Simulation summary

* bare TiN(100) surface, ordered monolayer of the phosphonic acid C12H27O3P (R-PO(OH)2 → RPO3H* + ½ H2, R = dodecyl), 4.48 molecules per nm², 2 per cell: r2SCAN+rVV10 on rev-vdW-DF2 geometries (remark: this kind of calculation missed its lab check; such changes were mostly too negative) change in work function on coating 0.55 eV
* rutile-phase TiO₂ containing 2 Al in place of Ti and 1 vacant O site per 16 formula units, lowest arrangement found, (100) film clamped to the lattice of RuO2, space group P1, the ideal rutile cell's axes, single domain at 0 K and fixed strain: r2SCAN+rVV10 with PBEsol's Born charges and ε∞ (remark: this method missed its lab check; the rutile cell can't hold a distortion that may lower it; the cell is polar, so this may be a frozen ferroelectric's response; undoped rutile TiO2 comes out much too soft) lowest principal static permittivity 56.9, middle principal static permittivity 78.1, highest principal static permittivity 89.2
* amorphous SiO₂ bearing 4.1 OH groups per square nanometer, N atom (in a molecule with no bond to the surface; bonded to H and 2 Si; accepting an H bond from O, donating an H bond to O) of intact adsorbed SiMe3(NHSiMe3), coverage 0.69 per nm²: HSE06 ΔSCF on r2SCAN+rVV10 geometries (remark: not checked against measurements; one small patch, and a learned potential made the glass; the surface is metastable, as it has a lower form) core-level N 1s binding-energy shift (relative to N bonded to H and 2 Si in gaseous SiMe3(NHSiMe3)) 0.15 eV
* zinc-blende-type GaN alloyed with Mg and Zr at cation fractions of 8.33% and 8.33%, respectively, stress-free, one quasi-random Ga40Mg4Zr4N48 cell: LDA (remark: not checked against measurements) energy relative to the wurtzite phase 16.7 meV per formula unit
* wz-AlN:Zn,Zr with 16.7% Zn and 16.7% Zr as percentages of all cation sites, (0001) film at +1% biaxial strain, one quasi-random Al32Zn8Zr8N48 cell: r2SCAN+rVV10 mean Bader charge of Al 2.49 e, mean Bader charge of Zn 1.09 e, mean Bader charge of Zr 2.30 e, mean Bader charge of N -2.23 e
* amorphous multicomponent oxide with In, Ga and Zn cations in a mole ratio of 5:1:6, O atom (bonded to 1 In, 1 Ga and 1 Zn at 1.79 to 2.11 Å), defect-free, quenched sample 2: HSE06 on r2SCAN geometries (remark: such values missed their lab check; a learned potential made the glass) quadrupole coupling C_Q of ¹⁷O 3.34 MHz
* PtCl₂(CO)₂ adsorbed at the (011) face of PtSi with Si termination (axis convention b < a < c): optB88-vdW//rev-vdW-DF2 (remark: the same calculation in rev-vdW-DF2 missed its lab check on binding energies; a pose with a barely broken bond is lower; some starts fell apart, so it may be short-lived) harmonic free energy of adsorption at 10 Pa (200 °C) -0.50 eV, harmonic free energy of adsorption at 10 Pa (300 °C) -0.24 eV, harmonic free energy of adsorption at 10 Pa (400 °C) 0.03 eV
* Ru(0001) surface with a monolayer of hydrogen adsorbed at fcc hollow sites, O atom (in C3H2CoNO4; bonded to N, and to 2 Ru of the surface) of reacted Co(CO)3(NO) (turned into C3HCoNO4 (with H from the slab, on H and Ru)), coverage 0.99 per nm²: r2SCAN ΔSCF on r2SCAN+rVV10 geometries (remark: not checked against measurements; other products may be lower) core-level O 1s binding-energy shift (relative to O bonded to N in gaseous Co(CO)3(NO), after adding the adsorbate-free surface's work function) -4.13 eV, initial-state part of the O 1s shift (relative to O bonded to N in gaseous Co(CO)3(NO), after adding the adsorbate-free surface's work function) -1.32 eV, final-state (screening) part of the O 1s shift (relative to O bonded to N in gaseous Co(CO)3(NO), after adding the adsorbate-free surface's work function) -2.81 eV
* β polymorph of Si₃N₄ with 4.5 NH₂ and 4.5 NH per nm² on its (101̄0) facet, recoil ejection of Si(NH2) from the surface, kick along the outward normal to the group Si(NH2) as a whole, which has 3 Si-N bonds to the surface and whose Si lies 2.23 Å below the highest atom, 1.32 nm² cell at 0 K: r²SCAN (remark: on a coarse k-mesh that may miss the band edges) calculated band gap of the slab (before the kick) 4.38 eV
* an isolated pair of neutral Mg and Ag atoms, lowest electronic state found, relative to the separate atoms: scalar-relativistic PBE0 (remark: not checked against measurements) interaction energy (0.2 Å apart) 10224.2 eV, interaction energy (0.25 Å apart) 6275.1 eV, interaction energy (0.3 Å apart) 4124.3 eV, interaction energy (0.35 Å apart) 2872.3 eV, interaction energy (0.4 Å apart) 2058.3 eV, interaction energy (0.45 Å apart) 1483.2 eV
* amorphous In-Ga-Zn oxide (In:Ga:Zn = 1:4:1), In atom (bonded to 5 O; 4.00 Å from the defect) at an O vacancy (charge 0; the missing O was bonded to 3 Ga; nearest metals Ga at 1.4 Å, Ga at 1.6 Å, Ga at 2.1 Å, Ga at 2.8 Å and Ga at 3.4 Å): LAK on r2SCAN geometries (remark: such values missed their lab check, which had only other elements; a learned potential made the glass) quadrupole coupling C_Q of ¹¹⁵In -274 MHz
* the gas-phase dissociative ionization e⁻ + FeI(CO)3 → Fe(CO)3⁺ + I + 2 e⁻: B2GP-PLYP-D3(BJ)//ωB97X-D3(BJ) (remark: not checked against measurements; a ground state's spin is unsure) thermochemical threshold energy at 0 K 9.92 eV
* perovskite phase of SrTiO₃, (111) film clamped to the lattice of LaNiO3, space group C2/m: r2SCAN+rVV10 (remark: not checked against measurements) mean bond length of Sr 2.699 Å, shortest bond of Sr 2.575 Å, effective coordination number of Sr 11.3, largest displacement of Sr from its ideal site 0.01 Å, mean bond length of Ti 1.934 Å, shortest bond of Ti 1.929 Å
* SiF2I adsorbed on Ni-terminated δ-Ni2Si(100) (axes b < a < c): rev-vdW-DF2 (remark: a bond is so stretched that an adsorbate may be little more than its pieces) shortest bond from adsorbate Si to surface Ni 2.17 Å, shortest bond from adsorbate I to surface Ni 2.57 Å, F-Si bond length within the adsorbate 1.60 Å
* CCHCHCCHCC* fragmentation step giving CHCCHCC* + CHC* on an Mo(110) slab: harmonic transition-state theory on rev-vdW-DF2 (remark: this method missed its lab check on barriers) log10 of the forward rate constant in s⁻¹ (200 °C) 4.0, log10 of the forward rate constant in s⁻¹ (300 °C) 5.6, log10 of the forward rate constant in s⁻¹ (400 °C) 6.7, log10 of the backward rate constant in s⁻¹ (300 °C, per site at unit coverages) -1.2
* Si(111) whose top-layer Si atoms each carry one H, etch step (*Si)SiF3 → *SiF + SiF2(g) (SiF2 leaving), 1.15 nm² cell: r2SCAN+rVV10 zero-point correction to the activation barrier -0.06 eV, zero-point correction to the reaction energy (to the separated products) -0.08 eV
* non-crystalline In-Zn oxide of metal composition In:Zn = 1:1, O atom (bonded to 1 In and 2 Zn at 1.91 to 2.03 Å), defect-free, quenched sample 2: HSE06 on r2SCAN geometries (remark: such values missed their lab check; a learned potential made the glass) quadrupole coupling C_Q of ¹⁷O 4.66 MHz
* lone potassium adatom on suspended monolayer graphene with a carbon monovacancy: RPBE on r2SCAN+rVV10 geometries (remark: not checked against measurements) barrier to pass through the sheet from where it lands 8.76 eV
* gas-phase dissociation HfF(NMe2)3⁻ → HfF(NMe2)2⁻ + NMe2: ωB97M-V//ωB97X-D3(BJ) (remark: not checked against measurements; the ion is at best metastable) dissociation energy at 0 K 3.16 eV
* m-phase HfO₂ with P21/c symmetry, clamped to the polar phase's (111) plane at -2% biaxial strain, in its own lowest orientation: r2SCAN+rVV10 (remark: the monoclinic phase is strongly distorted) density 10.237 g/cm³, effective polar phonon frequency 317 cm-1
* Zn(N(CH3)2)(C2H5) adsorbed on W(110): rev-vdW-DF2 (remark: some starts fell apart, so it may be short-lived) zero-point energy change on adsorption 0.01 eV, net Bader charge on the adsorbate -0.34 e, work function change on adsorption (one adsorbate per 1.14 nm²) -0.55 eV, highest harmonic wavenumber of the adsorbate 2997 cm-1
* orthorhombic Hf₀.₅Zr₀.₅O₂ sandwiched between W(001) electrodes with 6.0 additional O atoms/nm², Hf atom (bonded to 6 O at 1.95 to 2.74 Å and 1 F at 2.23 Å; bonded to the added F; 3.2 Å into the orthorhombic Hf0.5Zr0.5O2 from the electrode's outer plane that the polarization points away from) at F on O's site (1.9 Å into the orthorhombic Hf0.5Zr0.5O2 from the electrode's outer plane that the polarization points away from) in a stack: PBEsol ΔSCF on r2SCAN geometries (remark: atoms' shifts narrowly missed their lab check; one small model of the interface; the stack has a lower, rebuilt form; the frozen core made Hf's shifts 21% too large in test molecules) core-level Hf 4f binding-energy shift (relative to the same atom without the defect) -0.02 eV, initial-state part of the Hf 4f shift (relative to the same atom without the defect) -0.04 eV, final-state (screening) part of the Hf 4f shift (relative to the same atom without the defect) 0.02 eV
* one ruthenium atom on an unsupported 1H-NbS₂ monolayer with a pair of sulfur vacancies stacked directly above one another in the two faces, at the transition state for passing through: rev-vdW-DF2 (remark: the spin state depends on the k-mesh) Hirshfeld moment of Ru 0.26 μB, net spin moment 1.28 μB
* non-crystalline Ga₂O₃, O atom (bonded to 3 Ga; 3.73 Å from the defect) at interstitial H (charge -1; as a hydroxyl; nearest metals Ga at 2.4 Å, Ga at 2.5 Å, Ga at 2.5 Å, Ga at 2.6 Å and Ga at 2.7 Å): r²SCAN (remark: not checked against measurements; a learned potential made the glass; metals trap two of the electrons, and in HSE06 such forms are almost never as stable as charge +1; includes a lasting rearrangement of the glass; without the cell's charged background, about 0.2 eV higher per unit of positive charge; with the core hole its sign may differ) initial-state O 1s binding-energy shift (relative to its element's mean in the defect-free film) -0.04 eV, initial-state O 1s binding-energy shift (relative to the same atom without the defect) -0.02 eV
* amorphous InGaZnO₄ quenched at 270 K/ps, Zn atom (bonded to 3 O; to 4 O without the defect; 1.69 Å from the defect) at an O vacancy (charge 0; the missing O was bonded to 2 In and 1 Zn; nearest metals Zn at 1.7 Å, In at 1.9 Å, In at 2.4 Å, Zn at 2.9 Å and Zn at 3.1 Å): r²SCAN (remark: such values missed their lab check; a learned potential made the glass) quadrupole coupling C_Q of ⁶⁷Zn -12.3 MHz, field-gradient asymmetry η 0.60
* gas-phase dissociative electron attachment e⁻ + ZnEt(nPr) → Zn(nPr) + C2H5⁻: PBE0-D3(BJ)//ωB97X-D3(BJ) (remark: not checked against measurements) thermochemical threshold energy at 0 K 3.06 eV
* amorphous In-Ga-Zn oxide (In:Ga:Zn = 3:1:1), In atom (bonded to 4 O; to 5 O without the defect; 2.64 Å from the defect) at an O vacancy (charge 0; the missing O was bonded to 2 In and 1 Ga; nearest metals Ga at 1.6 Å, In at 1.9 Å, In at 2.6 Å, In at 3.5 Å and In at 3.7 Å): r²SCAN (remark: such values missed their lab check, which had only other elements; a learned potential made the glass; it may ionize in a larger cell) quadrupole coupling C_Q of ¹¹⁵In 390 MHz, field-gradient asymmetry η 0.29
* decomposition of adsorbed CH₃C(CH₃)NH to adsorbed CH₃C(CH₃)N and adsorbed H on the nitrogen-terminated (101̄1) face of ε-TaN: optB88-vdW//rev-vdW-DF2 (remark: not checked against measurements) reaction energy (each species adsorbed separately) -0.46 eV
* SiCl₂I₂* → SiClI₂* + Cl* on the Si-terminated C54-TiSi₂(111) surface: r2SCAN+rVV10//rev-vdW-DF2 (remark: not checked against measurements) reaction energy (each species adsorbed separately) -0.82 eV
* gas-phase reaction HfCp2Cl2 + SiH(OSiH3)3 → Hf(Si(OSiH3)3)CpCl2 + CpH, second reactant: a molecular model of a hydride; surface modeled: silica: r2SCAN-D4//ωB97X-D3(BJ) (remark: not checked against measurements) reaction enthalpy at 298 K 174.7 kJ/mol
* formation of Zr(N(CH₃)₂)Cl₃ and SiH₃Cl from ZrCl₄ and SiH₃N(CH₃)₂ by gas-phase ligand exchange: ωB97X-D3(BJ) Zr-Cl distance (reacting bond in the first reactant) 2.31 Å, Zr-Cl Mayer bond order (reacting bond in the first reactant) 1.12, Hirshfeld charge on the Zr in the first reactant 0.63 e, Si-N distance (reacting bond in the second reactant) 1.72 Å, Si-N Mayer bond order (reacting bond in the second reactant) 1.11, Hirshfeld charge on the Si in the second reactant 0.34 e
* the reaction AlH(CH3CH(CH3)O)* → AlH* + CH3CH(CH3)O* on Al-terminated Al3Ti(110): harmonic transition-state theory on r2SCAN+rVV10//rev-vdW-DF2 (remark: the same calculation in rev-vdW-DF2 missed its lab check on barriers; the saddle has no imaginary mode on a rigid slab) log10 of the forward rate constant in s⁻¹ (200 °C) 6.4, log10 of the forward rate constant in s⁻¹ (300 °C) 7.5, log10 of the forward rate constant in s⁻¹ (400 °C) 8.2, log10 of the backward rate constant in s⁻¹ (300 °C, per site at unit coverages) 10.8